Simulation summary

substrate-free alpha-Al2O3 film (R-3c corundum) with (0001) orientation and 7 layers of cations, indices on the 4.8×4.8×13.0 Å cell, (2×2) cell, no passivation, 2 Ca_Al and 1 V_O per 78 Å² supercell, dopants at mid-slab | one-shot HSE06 on r2SCAN+rVV10 orbitals and geometries (remark: not checked against measurements; includes a lasting rearrangement of the host; the k-mesh can miss a band edge) | E_vac − E_VBM at the surface with the higher E_vac: 7.23 eV | depth of the valence band maximum below the lower of the two surface vacuum levels: 6.79 eV | electron affinity of the surface with the higher vacuum level: 1.62 eV | electron affinity (EA) on the lower-vacuum-level side: 1.18 eV | calculated bandgap energy (counting any surface states): 5.6 eV
freestanding (110)-oriented rutile SnO2 (P42/mnm) film 6 cation layers thick, 2×1 cell, bare, 1 Ge_Sn per 43 Å² cell, dopants in the middle layers | r2SCAN+rVV10 (remark: not checked against measurements; the k-mesh can miss a band edge) | E_vac − E_VBM at the surface with the higher E_vac: 7.82 eV | depth of the valence band maximum below the lower of the two surface vacuum levels: 7.74 eV | electron affinity of the surface with the higher vacuum level: 6.49 eV | electron affinity (EA) on the lower-vacuum-level side: 6.42 eV | calculated bandgap energy (counting any surface states): 1.3 eV
freestanding (110)-oriented rutile GeO2 (P42/mnm) film 4 cation layers thick, cell: 2×1, cell area: 36 Å², HF uptake: 4 per face per cell | r2SCAN+rVV10 (remark: the same calculation in HSE06 missed its lab check; some molecules are loosely bound and turn easily; sensitive to the arrangement of H; the k-mesh can miss a band edge) | depth of the bulk valence band maximum below the average of the two surface vacuum levels: 8.48 eV
free-standing (010) slab of polar orthorhombic (Pca21) ZrO2 with 6 cation layers, polar c axis, 2×1 surface cell (54 Å²), unpassivated, 2 La_Zr + 1 V_O per cell, La in the subsurface (second) cation layer | r2SCAN+rVV10 (remark: not checked against measurements; the k-mesh can miss a band edge) | ionization energy of the surface near the dopants: 7.34 eV | E_vac − E_VBM at the far surface: 8.00 eV | electron affinity χ on the dopant side: 3.31 eV | far-side electron affinity: 3.97 eV | calculated bandgap energy (counting any surface states): 4.0 eV
free-standing (001) slab of polar orthorhombic (Pca21) ZrO2 with 6 cation layers, polar axis: c, cell: 1×2 (53 Å²), adsorbates per cell: 2 OH⁻ on the positive face and 2 H⁺ on the negative, doping per cell: 1 Hf_Zr, dopant position: outermost cation layer of the positive face | one-shot HSE06 on r2SCAN+rVV10 orbitals and geometries (remark: not checked against measurements; sensitive to the arrangement of H; the k-mesh can miss a band edge) | ionization potential E_vac − E_VBM at the positively polarized surface: 7.60 eV | ionisation potential at the negatively polarised face: 6.64 eV | electron affinity of the positive polar surface: 2.27 eV | electron affinity χ of the negatively poled surface: 1.30 eV | calculated bandgap energy (counting any surface states): 5.3 eV